First-principles data

- monoclinic ZrO2 [No. 14], Si-Ti pair (Si_Zr–Ti_Zr), charge -1, spin 1/2, about C1 symmetry, nucleus: Zr with 7 O at 2.07 to 2.25 Å, 3.37 Å from the atom with the most spin: DD-PBE0 on HSE06 geometries (remark: hardly checked against measurements for such a metal; the isotropic part is numerically unsure by about 3 MHz; the isotropic part lacks core polarization) isotropic hyperfine parameter a for zirconium-91 -3.17 MHz